hexagonal Rb₆ZnTe₄ (P6₃mc, No. 186) was studied in r2SCAN+rVV10, where its Te 5p electron count per atom (filled states) equals 5.3 and its barycentre of the filled part of the Te 5p band referenced to the valence band edge Ev equals -0.76 eV.
Within r2SCAN, orthorhombic Zr₃AlN (Cmcm, No. 63) is found to have an elastic constant C11 of 276 GPa, an elastic constant C12 of 97.4 GPa, an elastic constant C13 of 91.6 GPa, an elastic constant C22 of 225 GPa, an elastic constant C23 of 88.0 GPa and an elastic constant C33 of 263 GPa.